Calculated properties

Compound; Functional; Remark; Result
cubic InP (100) with a monoclinic Al2O3 (100) overlayer, lattice match 2; r²SCAN+rVV10; -; "interfacial work of separation 0.564 J/m^2; closest atomic contact across the interface 2.30 angstrom; interfacial dipole energy -0.347 eV"
tetragonal WSi2 (110) with a hexagonal LaZn5 (0001) overlayer; r²SCAN+rVV10; -; "interfacial work of separation 3.05 J/m^2; closest atomic contact across the interface 2.53 angstrom; work function of LaZn5 minus that of WSi2 0.510 eV"
cubic CdS (110) with a rhombohedral CuGaO2 (01-12) overlayer, lattice match 2; r²SCAN+rVV10; -; "interfacial work of separation 0.545 J/m^2; closest atomic contact across the interface 2.32 angstrom; interfacial dipole energy -0.0570 eV"
cubic ScNi2 (111) with a tetragonal Ni3P (110) overlayer; r²SCAN+rVV10; -; "interfacial work of separation 3.54 J/m^2; closest atomic contact across the interface 2.21 angstrom; work function of Ni3P minus that of ScNi2 1.09 eV"
monoclinic Ba2TiO4 (010) with a hexagonal MoTe2 (0001) overlayer; r²SCAN+rVV10; -; "interfacial work of separation 0.287 J/m^2; closest atomic contact across the interface 3.20 angstrom; interfacial dipole energy 0.584 eV"
hexagonal CdS (11-20) with a cubic Ni (110) overlayer; r²SCAN+rVV10; this method failed a lab check: work of separation; interfacial work of separation 1.96 J/m^2
tetragonal MgTa2O6 (100) with an orthorhombic Ag2GeS3 (110) overlayer; r²SCAN+rVV10; -; "interfacial work of separation 0.746 J/m^2; closest atomic contact across the interface 1.82 angstrom; interfacial dipole energy 0.0669 eV"
rhombohedral CuCrO2 (1-102) with a monoclinic Ga4GeO8 (001) overlayer; r²SCAN+rVV10; -; "interfacial work of separation 2.08 J/m^2; closest atomic contact across the interface 1.93 angstrom; interfacial dipole energy 1.25 eV"
P63/mmc Zr3Al3C5(0001) on Fm-3m TiN(100); r²SCAN+rVV10; -; "interfacial work of separation 2.17 J/m^2; closest atomic contact across the interface 2.10 angstrom; work function of Zr3Al3C5 minus that of TiN 1.91 eV"
orthorhombic Ca3Ti2O7 (100) with a cubic BeTe (110) overlayer, lattice match 2; r²SCAN+rVV10; -; "interfacial work of separation 0.952 J/m^2; closest atomic contact across the interface 1.48 angstrom; interfacial dipole energy 3.21 eV"
cubic BaSnO3 (110) with a tetragonal CdSnAs2 (100) overlayer, lattice match 3; r²SCAN+rVV10; -; "interfacial work of separation 0.827 J/m^2; closest atomic contact across the interface 1.83 angstrom; interfacial dipole energy 0.396 eV"
tetragonal Zr3GeO8 (001) with a cubic TaN (100) overlayer; r²SCAN+rVV10; this method failed a lab check: work of separation; interfacial work of separation 2.33 J/m^2
tetragonal TiAlN2 (001) [rock salt (100)] with a trigonal PtTe2 (0001) overlayer; r²SCAN+rVV10; -; "interfacial work of separation 1.23 J/m^2; closest atomic contact across the interface 2.88 angstrom; work function of PtTe2 minus that of TiAlN2 2.85 eV"
tetragonal PdS (001) with a rhombohedral Bi (01-12) overlayer; r²SCAN+rVV10; this method failed a lab check: work of separation; interfacial work of separation 1.10 J/m^2
cubic Sc3InN (100) with a tetragonal In (001) overlayer; r²SCAN+rVV10; -; "interfacial work of separation 1.99 J/m^2; closest atomic contact across the interface 2.65 angstrom; work function of In minus that of Sc3InN 0.650 eV"
rhombohedral Y6WO12 (11-20) with a hexagonal La (0001) overlayer; r²SCAN+rVV10; this method failed a lab check: work of separation; interfacial work of separation 1.68 J/m^2
tetragonal SnO (001) with a cubic GeTe (100) overlayer; r²SCAN+rVV10; -; "interfacial work of separation 0.294 J/m^2; closest atomic contact across the interface 3.59 angstrom; interfacial dipole energy 0.120 eV"
hexagonal WSe2 (0001) with a trigonal Sm2O2S (0001) overlayer; r²SCAN+rVV10; -; "interfacial work of separation 0.359 J/m^2; closest atomic contact across the interface 3.07 angstrom; interfacial dipole energy -0.0412 eV"
P63/mmc MoTe2(0001) on P-6m2 InSe(0001); r²SCAN+rVV10; -; "interfacial work of separation 0.250 J/m^2; closest atomic contact across the interface 3.74 angstrom; interfacial dipole energy -0.0872 eV"
TiO2 (112) (I4_1/amd) with a tetragonal CaHCl (001) overlayer; r²SCAN+rVV10; -; "interfacial work of separation 0.745 J/m^2; closest atomic contact across the interface 2.44 angstrom; interfacial dipole energy -0.264 eV"
cubic TiC (100) with a hexagonal Os (10-10) overlayer; r²SCAN+rVV10; -; "interfacial work of separation 3.93 J/m^2; closest atomic contact across the interface 2.01 angstrom; work function of Os minus that of TiC 0.571 eV"
cubic AgCl (110) with a cubic Ag (110) overlayer, lattice match 4; r²SCAN+rVV10; this method failed a lab check: work of separation; interfacial work of separation 1.48 J/m^2
orthorhombic Zn2SnO4 (100) [spinel (110)] with a cubic Mg2Ge (110) overlayer; r²SCAN+rVV10; -; "interfacial work of separation 2.13 J/m^2; closest atomic contact across the interface 1.98 angstrom; interfacial dipole energy -0.894 eV"
P-3m1 Ta2C(01-11) on Fm-3m MgO(100); r²SCAN+rVV10; this method failed a lab check: work of separation; interfacial work of separation 1.24 J/m^2
Pnnm InS(100) on I-42d CuInS2(110); r²SCAN+rVV10; -; "interfacial work of separation 0.482 J/m^2; closest atomic contact across the interface 2.26 angstrom; interfacial dipole energy 0.344 eV"
monoclinic HfO2 (11-1) with a cubic SrTe (100) overlayer; r²SCAN+rVV10; -; "interfacial work of separation 0.624 J/m^2; closest atomic contact across the interface 2.42 angstrom; interfacial dipole energy -0.376 eV"
P41212 TeO2(100) on I-42m Zr3GeO8(001); r²SCAN+rVV10; -; "interfacial work of separation 0.668 J/m^2; closest atomic contact across the interface 2.25 angstrom; interfacial dipole energy -0.621 eV"
cubic GaAs (100) with a tetragonal NdOCl (001) overlayer; r²SCAN+rVV10; -; "interfacial work of separation 0.527 J/m^2; closest atomic contact across the interface 2.79 angstrom; interfacial dipole energy -0.0912 eV"
monoclinic ZrSe3 (001) with a rhombohedral Y6WO12 (01-12) overlayer; r²SCAN+rVV10; -; "interfacial work of separation 0.415 J/m^2; closest atomic contact across the interface 2.86 angstrom; interfacial dipole energy -0.363 eV"
hexagonal Ru (0001) with a cubic LaPt2 (111) overlayer; r²SCAN+rVV10; -; "interfacial work of separation 3.53 J/m^2; closest atomic contact across the interface 2.71 angstrom; work function of LaPt2 minus that of Ru -1.17 eV"
P-4m2 AlGaAs2(100) [zincblende (110)] on Pm-3m BaSnO3(110); r²SCAN+rVV10; -; "interfacial work of separation 1.93 J/m^2; closest atomic contact across the interface 1.79 angstrom; interfacial dipole energy 0.969 eV"
tetragonal Cu2ZnGeS4 (110) with a cubic AlSb (110) overlayer; r²SCAN+rVV10; -; "interfacial work of separation 0.872 J/m^2; closest atomic contact across the interface 2.30 angstrom; interfacial dipole energy -0.459 eV"